Calculated properties

When Li4CaAs2 [No. 166] is calculated with PBEsol, the ΔE_f is -0.9 eV per atom.